Q: What does r2SCAN give for Cu2AgAl [Pmmn]?
A: The Bader volume averaged over Cu sites is 13.7 Å^3, the Bader volume averaged over Ag sites is 18.3 Å^3 and the Bader volume averaged over Al sites is 8.7 Å^3.

Task: estimate the r²SCAN+U result for lithium palladium chromium oxide (LiPdCrO4) [No. 74].
Answer: electron mass parallel to the b-axis 0.99 m₀, electron m* (∥ a) 1.1 m₀ and m_e* along c 1.3 m₀

Q: What does r²SCAN+U give for thallium chromium fluoride (Tl2CrF5) [No. 123]?
A: The formation energy from the elements is -2.52 eV atom⁻¹.

Task: estimate the r²SCAN+U result for CaMn4O6 [P21].
Answer: ratio of bulk modulus to shear modulus 2.12, longitudinal wave speed c_L 6.77 km/s, S-wave velocity V_S 3.65 km/s, average sound velocity 4.07 km/s, characteristic Debye temperature Θ 542 K and minimum phonon thermal conductivity 1.6 W/(m K)

Task: estimate the r2SCAN result for the Fe-Ni-Pd-Pt compound FeNiPdPt [No. 119].
Answer: average partial charge on iron by Bader partitioning 0.84 e, average partial charge on nickel by Bader partitioning 0.23 e, average partial charge on palladium by Bader partitioning -0.31 e and average partial charge on platinum by Bader partitioning -0.76 e

Q: What does r2SCAN give for Cu2Sr3O4F2 [No. 139]?
A: The effective mass of electrons is 0.95 m₀.

Task: estimate the r2SCAN result for Zr4CBi2N [P-3m1].
Answer: Bi 6p PDOS per atom integrated over occupied states 3.4, occupied Bi 6p band center relative to the Fermi level -3.24 eV, N 2p PDOS per atom integrated over occupied states 4.0 and occupied N 2p band center relative to the Fermi level -5.18 eV

Q: What does r2SCAN give for the Sc-Ir compound Sc5Ir2 [No. 15]?
A: The N(E_F) is 0.87 per eV per atom.

Q: What does r2SCAN give for the 119Sn nuclear gamma resonance (NGR) spectrum of La-Rh-Au-Sn compound LaRhAuSn2 [No. 129]?
A: The mean IS (vs. CaSnO3 or SnO2) is 1.71 mm/s.

Q: What does r²SCAN+rVV10 give for CsAgH2I4 [I222]?
A: The effective mass of electrons is 0.38 m₀.

Task: estimate the r2SCAN result for barium gadolinium protactinium oxide (Ba2GdPaO6) [No. 12].
Answer: Weiss constant θ -0.99 K

Task: estimate the r²SCAN+rVV10 result for C9H10O3 [No. 4].
Answer: C 2p PDOS per atom integrated over occupied states 2.7, occupied C 2p band center relative to the valence band maximum -4.93 eV, H 1s PDOS per atom integrated over occupied states 0.6, occupied H 1s band center relative to the valence band maximum -5.57 eV, O 2p PDOS per atom integrated over occupied states 4.4 and occupied O 2p band center relative to the valence band maximum -4.76 eV

Q: What does r2SCAN give for yttrium palladium germanide (YPd2Ge2) [No. 139]?
A: The L* (CIELAB colour) is 73, the CIELAB red-green coordinate a* is 6, the b* is 7 and the chroma C* is 10.

Q: What does r²SCAN+SOC give for nickel aluminum chromium sulfide (NiAlCr4S8) [No. 216]?
A: The Ni orbital moment for magnetization along the c axis is 0.087 μB, the Cr orbital moment for magnetization along the c axis is -0.018 μB, the Ni orbital magnetic moment (spin quantization axis along a) is 0.044 μB and the Cr orbital magnetic moment (spin quantization axis along a) is -0.016 μB.

Task: estimate the r²SCAN+U result for lithium manganese fluoride (LiMnF4) [No. 14].
Answer: density-of-states mass of conduction electrons 6.8 m₀, effective density of states in the conduction band at 300 K 4.5e+20 cm⁻³, gap to the next-higher conduction band in the same spin channel 0.00 eV, separation between the spin-up and spin-down conduction band minima 1.82 eV, m_h* 2.9 m₀ and hole DOS effective mass 2.2 m₀

Task: estimate the r2SCAN result for the 121Sb Mössbauer spectrum of Zr10IrSb5 [I422].
Answer: mean IS (vs. InSb) 2.29 mm/s

Task: estimate the HSE06 result for calcium thulium indium chloride (CaTmInCl6) [No. 163] (remark: 4f levels left out).
Answer: computed E_gap 4.56 eV

Q: What does r2SCAN give for RbCaH3 [Pm-3m]?
A: The shear modulus is 20.7 GPa, the tensile modulus is 48.9 GPa, the Poisson coefficient is 0.18, the mass per unit volume is 2.32 g/cm^3, the B is 25.8 GPa and the A_U is 0.03.

Q: What does r2SCAN give for tantalum nickel arsenide (TaNiAs2) [No. 62]?
A: The average partial charge on tantalum by Bader partitioning is 1.37 e, the average partial charge on nickel by Bader partitioning is 0.04 e and the average partial charge on arsenic by Bader partitioning is -0.71 e.

Task: estimate the r2SCAN result for the Sc-Hf-Ir compound Sc2HfIr9 [No. 123].
Answer: ρ × λ (worst axis) 7.92 ×10⁻¹⁶ Ω m²

Q: What does r²SCAN+rVV10 give for Cs5PTe [P4/mmm]?
A: The effective mass of electrons is 0.38 m₀.

Task: estimate the r2SCAN result for Sr2CdB2O6 [No. 12].
Answer: density-of-states mass of conduction electrons 0.47 m₀, effective density of states in the conduction band at 300 K 8.2e+18 cm⁻³, E_CB2 − E_CB1 1.34 eV, m_h* 1.8 m₀, hole DOS effective mass 5.8 m₀ and VB effective density of states at 300 K 3.5e+20 cm⁻³

Q: What does r²SCAN+U give for Sr2ScWO6 [R-3]?
A: The spacing between the uppermost valence band and the next one of like spin is 2.49 eV.

Q: What does HSE06 give for SnScCuTe2Se [No. 63]?
A: The computed E_gap is 1.29 eV.